According to r2SCAN on r2SCAN+rVV10 geometries, a free-standing (112) slab of tetragonal (P42/nmc) HfO₂ with 8 cation layers (indexed on a 3.6 × 3.6 × 5.2 Å cell, with 1 × (O replaced by 2 F) on each face per 36 Å² cell) (remark: not checked against measurements) has a bulk energy difference ΔE, parent phase minus monoclinic (P21/c) phase of 147.5 meV per cation.

According to r2SCAN on r2SCAN+rVV10 geometries, a free-standing ZrO₂ slab (parent phase: cubic Fm-3m, orientation: (110), cation layers: 3) (bare, held to its symmetry) (remark: not checked against measurements) has a bulk energy difference ΔE, parent phase minus monoclinic (P21/c) phase of 167.6 meV per cation.

According to r2SCAN+rVV10, a free-standing (001) slab of tetragonal (P42/nmc) Hf₀.₅Zr₀.₅O₂ with 6 cation layers (indexed on a 3.6 × 3.6 × 5.2 Å cell, Hf and Zr in alternate planes, with 2 × (O replaced by NH) on each face per 26 Å² cell) (remark: not checked against measurements) has a bulk energy difference ΔE, parent phase minus monoclinic (P21/c) phase of 94.5 meV per cation.